First-principles data

- Ti$_{6}$CN$_{3}$ (P2$_{1}$/m), (001) face, t$_{film}$ = 8.3 Å: rVV10 vacuum work function 3.88 eV